Sr(PF₆)₂ (P4̄m2, #115) by r²SCAN+rVV10 -> total magnetic moment per atom 0.0 μB per atom
PtIBr (P1̄, #2) by r²SCAN+rVV10 -> total magnetic moment per atom 0.0 μB per atom
Ti2NbAl (Cmcm) by r2SCAN -> total magnetic moment per atom 0.0 μB per atom
K₂NiPdF₆ (P4/mmm, #123) by r²SCAN+U -> total magnetic moment per atom 0.0 μB per atom